DFT results

Q: What does evGW@r²SCAN give for Cd3MgTeS3 [Cm]?
A: The calculated electronic band gap is 2.67 eV.

Q: What does rev-vdW-DF2 give for AlSBr [P3m1] (remark: without LO-TO splitting)?
A: The highest Γ-point phonon frequency is 425 1/cm.

Q: What does DFT-r2SCAN give for AuPdSrSi2 [I-4m2]?
A: The minimum optical phonon frequency ω_min at the Γ point (imaginary modes negative) is 66.71 1/cm.

Task: estimate the DFT-r2SCAN result for GaSr2Si [Amm2].
Answer: E_form -0.54 eV atom⁻¹

Task: estimate the r²SCAN0 result for Si4C3Ge [I-42m] (at 7.5 gigapascals).
Answer: calculated min. direct gap 1.549 eV

Task: estimate the GFN1-xTB (tight binding) result for B7N4As3 [I-4m2].
Answer: conduction-band effective mass 0.84 m_0

Task: estimate the r²SCAN+rVV10 result for In3Pt3Zr2Hf [Amm2] (remark: doubtful: it includes the strain energy of another functional's geometry).
Answer: E_form -0.91 eV atom⁻¹

Task: estimate the DFT-r2SCAN result for stannite-type CdCu2SiTe4 ((001) plane strained biaxially by +1.5%).
Answer: strain energy Es 2.485 meV atom⁻¹ and avg. in-plane stress (+ = tension) 0.931 GPa